SnPtS2Te2 (space group Imm2), Bi substituting for Te (next to 2 Pt and 1 Sn), 1 in 8 by optB88-vdW -> DOS within ~0.4 eV of EF 0.256 states/eV per atom
SrLa₅Ag₆ (space group Cmmm, #65) by HSE12s -> DOS within ~0.4 eV of EF 0.789 states/eV per atom
famatinite-type Cu₃AsSe₄, Mo(As) center, 1 in 4 by optB86b-vdW -> DOS within ~0.4 eV of EF 0.380 states/eV per atom
Y₆RuIn₂ (space group P31m, #157), Cd(In) center, 1 in 6 by HSE06 (remark: doubtful: this method may have relaxed the cell to another structure than the given one) -> DOS within ~0.4 eV of EF 0.826 states/eV per atom